HISS predicts that As substituting for Al near the interface of Al2O3 with the cation-terminated In0.5Ga0.5As(001) surface (3.2 Å into the amorphous Al2O3 from interface 1, the upper cation-terminated (001) face of In0.5Ga0.5As against Al2O3, at a site bonded to 4 O) (remark: one site in one model; shallow levels aren't counted) has a q(EF = E_VBM), In0.5Ga0.5As of 2 e and a q (EF at In0.5Ga0.5As CBM) of 0.00 e. TASK predicts that gallium vacancy near the heterointerface of pseudomorphic In0.5Ga0.5As grown on InP(001) (depth 5.2 Å in In0.5Ga0.5As from interface 1, 4 As nearest neighbours) (remark: one site in one model; shallow levels aren't counted; the defect moves or rebonds away from this site) has a q(EF = E_VBM), In0.5Ga0.5As of 1 e and a q (EF at In0.5Ga0.5As CBM) of -3 e.